| compound | symmetry | theory | MLIP-relaxed volume [Å^3/atom] | E_form (relaxed and evaluated with an ML potential) [eV/atom] | energy above the convex hull after relaxation with a machine-learned potential alone [meV per atom] |
|---|---|---|---|---|---|
| ScTiIr | #62 | the learned potential PET-MAD, at its own relaxed structure and not DFT's | 18.16 | -0.829 | -6 |